Simulation summary

crystal  space group  functional  remark  result  measured
CO2  C2  DFT-r2SCAN  -  density 2.653 g/cm³; mean distance to the nearest neighbour 1.385 Å; lattice constant a 6.043 Å; lattice constant b 9.994 Å; lattice constant c 4.001 Å; β of the conventional cell 114.2 °  CO2 (solid, Pa-3): density = 1.56 g/cm³ (solid)
In$_{3}$Se$_{3}$S  R-3m, No. 166  DFT-r2SCAN  -  density 5.439 g/cm³; mean distance to the nearest neighbour 2.658 Å; lattice constant a 8.066 Å; lattice constant c 19.95 Å; mean distance from S to its 4 nearest neighbours 2.669 Å; mean distance from Se to its 4 nearest neighbours 2.762 Å  -
NiMoNb$_{2}$Ti$_{2}$  P4mm, No. 99  DFT-r2SCAN  -  density 7.630 g/cm³; mean distance to the nearest neighbour 2.695 Å; mean distance from Ti to its 14 nearest neighbours 2.928 Å; mean distance from Nb to its 14 nearest neighbours 2.929 Å  -
AgAu$_{2}$Y$_{3}$Cd$_{2}$Mg  Amm2, No. 38  DFT-r2SCAN  -  density 8.291 g/cm³; mean distance to the nearest neighbour 2.879 Å; lattice constant a 3.976 Å; lattice constant b 13.39 Å; lattice constant c 7.655 Å; mean distance from Mg to its 12 nearest neighbours 3.196 Å  -
In$_{2}$Pt$_{8}$Ni$_{3}$Fe$_{3}$  Fmm2, No. 42  DFT-r2SCAN  -  density 15.29 g/cm³; mean distance to the nearest neighbour 2.650 Å; lattice constant a 7.530 Å; lattice constant b 7.852 Å; lattice constant c 15.68 Å; mean distance from Fe to its 12 nearest neighbours 2.706 Å  -
TiMo$_{4}$TaNb$_{6}$  Immm, No. 71  DFT-r2SCAN  -  density 9.518 g/cm³; mean distance to the nearest neighbour 2.773 Å; lattice constant a 4.583 Å; lattice constant b 6.468 Å; lattice constant c 13.77 Å; mean distance from Mo to its 8 nearest neighbours 2.794 Å  -
Bi$_{4}$CeLaLi$_{6}$  C2/m, No. 12  DFT-PBEsol  -  density 6.856 g/cm³; mean distance to the nearest neighbour 2.890 Å; lattice constant a 16.90 Å; lattice constant b 4.669 Å; lattice constant c 8.087 Å; β of the conventional cell 118.6 °  -
Sn$_{4}$CoFe$_{3}$La$_{4}$N$_{4}$  I-42m, No. 121  DFT-PBEsol  -  density 7.660 g/cm³; mean distance to the nearest neighbour 2.303 Å; lattice constant a 5.390 Å; lattice constant c 19.59 Å; mean distance from Co to its 8 nearest neighbours 2.599 Å; mean distance from Fe to its 8 nearest neighbours 2.614 Å  -
Fe$_{3}$GaBa$_{8}$Se$_{4}$  Cm, No. 8  DFT-r2SCAN  -  density 4.661 g/cm³; mean distance to the nearest neighbour 3.074 Å; lattice constant a 9.546 Å; lattice constant b 9.047 Å; lattice constant c 13.84 Å; β of the conventional cell 99.94 °  -
Be2GeSiAs2P2  P1  DFT-r2SCAN  -  density 3.775 g/cm³; mean distance to the nearest neighbour 2.224 Å; lattice constant a 5.260 Å; lattice constant b 5.261 Å; lattice constant c 6.430 Å; mean distance from P to its 4 nearest neighbours 2.237 Å  -
Zr$_{4}$N$_{4}$BrClI$_{2}$  Fmm2, No. 42  HSE06+D3  -  density 4.771 g/cm³; mean distance to the nearest neighbour 2.364 Å; lattice constant a 7.281 Å; lattice constant b 8.188 Å; lattice constant c 18.45 Å; mean distance from Br to its 2 nearest neighbours 2.773 Å  -
MgCa$_{5}$TeS$_{5}$  Cm, No. 8  DFT-r2SCAN  -  density 2.984 g/cm³; mean distance to the nearest neighbour 2.758 Å; lattice constant a 7.028 Å; lattice constant b 12.24 Å; lattice constant c 7.007 Å; β of the conventional cell 108.8 °  -
KMg2Zn2Bi3  R-3m  DFT-r2SCAN  -  density 5.820 g/cm³; mean distance to the nearest neighbour 2.905 Å; lattice constant a 4.626 Å; lattice constant c 39.05 Å; mean distance from Mg to its 4 nearest neighbours 2.917 Å; mean distance from Zn to its 4 nearest neighbours 2.914 Å  -
IrCs$_{4}$S$_{3}$O  P1, No. 1  DFT-PBEsol  not the ground state  density 4.960 g/cm³; mean distance to the nearest neighbour 2.570 Å; lattice constant a 6.684 Å; lattice constant b 6.731 Å; lattice constant c 6.860 Å; mean distance from O to its nearest neighbour 1.875 Å  -
VSr$_{3}$PO$_{8}$  R3m, No. 160  DFT-r2SCAN  -  density 4.477 g/cm³; mean distance to the nearest neighbour 1.823 Å; lattice constant a 5.507 Å; lattice constant c 20.03 Å; mean distance from V to its 4 nearest neighbours 1.704 Å; mean distance from P to its 4 nearest neighbours 1.549 Å  -
MoSiGe  I4mm  DFT-r2SCAN  -  density 7.671 g/cm³; mean distance to the nearest neighbour 2.614 Å; mean distance from Si to its 10 nearest neighbours 2.665 Å  -
BaSrO4  Cmmm  DFT-HSE06  -  density 5.205 g/cm³; mean distance to the nearest neighbour 1.861 Å; mean distance from Ba to its 10 nearest neighbours 2.699 Å; mean distance from Sr to its 10 nearest neighbours 2.698 Å  -
MoGe  P213  DFT-r2SCAN  -  density 9.104 g/cm³; mean distance to the nearest neighbour 2.489 Å; lattice constant a 4.973 Å; mean distance from Mo to its 13 nearest neighbours 2.845 Å  -
PbAl$_{2}$Br$_{6}$  R3, No. 146  r2SCAN+D3(BJ)  -  density 4.092 g/cm³; mean distance to the nearest neighbour 2.444 Å; lattice constant a 6.814 Å; lattice constant c 22.42 Å; mean distance from Al to its 4 nearest neighbours 2.396 Å  -
KRb2MoSe4  I-42m  DFT-r2SCAN  -  density 3.761 g/cm³; mean distance to the nearest neighbour 2.739 Å; mean distance from K to its 4 nearest neighbours 3.250 Å; mean distance from Rb to its 4 nearest neighbours 3.391 Å  -
Sc$_{4}$SbAs$_{3}$O$_{12}$  R3m, No. 160  DFT-HSE06  -  density 4.075 g/cm³; mean distance to the nearest neighbour 1.878 Å; lattice constant a 11.53 Å; lattice constant c 7.632 Å; mean distance from As to its 3 nearest neighbours 1.800 Å; mean distance from Sb to its 3 nearest neighbours 1.989 Å  -
MnMoV$_{4}$Nb$_{2}$  Cmmm, No. 65  DFT-r2SCAN  -  density 7.813 g/cm³; mean distance to the nearest neighbour 2.600 Å; lattice constant a 6.053 Å; lattice constant b 12.52 Å; lattice constant c 3.033 Å; mean distance from Nb to its 14 nearest neighbours 2.869 Å  -
PdCs$_{2}$Se$_{2}$  Pbam, No. 55  DFT-HSE06  -  density 5.328 g/cm³; mean distance to the nearest neighbour 2.979 Å; lattice constant a 7.704 Å; lattice constant b 11.20 Å; lattice constant c 3.830 Å; mean distance from Se to its 2 nearest neighbours 2.502 Å  -
AlGaTe5  I-4  DFT-HSE06  -  density 5.349 g/cm³; mean distance to the nearest neighbour 2.697 Å; lattice constant a 8.126 Å; lattice constant c 6.907 Å; mean distance from Ga to its 4 nearest neighbours 2.647 Å; mean distance from Al to its 4 nearest neighbours 2.644 Å  -
Pb$_{4}$Na$_{2}$Rb$_{2}$Sb$_{3}$As  Cm, No. 8  DFT-PBEsol  -  density 5.941 g/cm³; mean distance to the nearest neighbour 3.042 Å; lattice constant a 25.16 Å; lattice constant b 4.483 Å; lattice constant c 7.739 Å; β of the conventional cell 107.9 °  -
Be$_{2}$AsN$_{3}$  Cmc2$_{1}$, No. 36  DFT-r2SCAN  -  density 4.328 g/cm³; mean distance to the nearest neighbour 1.754 Å; lattice constant a 8.713 Å; lattice constant b 5.016 Å; lattice constant c 4.740 Å; mean distance from As to its 4 nearest neighbours 1.804 Å  -
Zr$_{2}$CaSrO$_{6}$  I-42m, No. 121  DFT-HSE06  -  density 5.001 g/cm³; mean distance to the nearest neighbour 2.174 Å; mean distance from Sr to its 8 nearest neighbours 2.740 Å; mean distance from Ca to its 8 nearest neighbours 2.660 Å  -
Ba$_{2}$Sb$_{3}$AsP$_{2}$  P1, No. 1  DFT-HSE06  -  density 5.220 g/cm³; mean distance to the nearest neighbour 2.634 Å; lattice constant a 5.209 Å; lattice constant b 7.409 Å; lattice constant c 7.488 Å; mean distance from As to its 2 nearest neighbours 2.485 Å  -
ordered Ba$_{0.5}$Ca$_{0.5}$Pb$_{2}$  Pnma, No. 62  DFT-r2SCAN  -  density 8.207 g/cm³; mean distance to the nearest neighbour 3.220 Å; lattice constant a 9.519 Å; lattice constant b 7.253 Å; lattice constant c 11.80 Å; mean distance from Ba to its 9 nearest neighbours 3.636 Å  -
PtPd$_{4}$Co$_{4}$Fe  Pmm2, No. 25  DFT-PBEsol  -  density 11.81 g/cm³; mean distance to the nearest neighbour 2.613 Å; lattice constant a 2.638 Å; lattice constant b 3.681 Å; lattice constant c 13.21 Å; mean distance from Pt to its 12 nearest neighbours 2.623 Å  -
ScYSe$_{2}$O$_{6}$F$_{2}$  Pm, No. 6  DFT-HSE06  -  density 3.784 g/cm³; mean distance to the nearest neighbour 1.834 Å; lattice constant a 4.266 Å; lattice constant b 6.843 Å; lattice constant c 6.423 Å; β of the conventional cell 94.85 °  -
Ta$_{2}$TiSi$_{4}$Ge$_{2}$  P1, No. 1  DFT-r2SCAN  -  density 8.311 g/cm³; mean distance to the nearest neighbour 2.584 Å; lattice constant a 4.808 Å; lattice constant b 4.820 Å; lattice constant c 6.637 Å; mean distance from Ge to its 10 nearest neighbours 2.718 Å  -